Q: What does MS-B86bl give for ScAuOSe (P21)?
A: The calculated widest gap near the Fermi level is 1.495 eV and the calculated gap between filled and empty levels is 1.495 eV.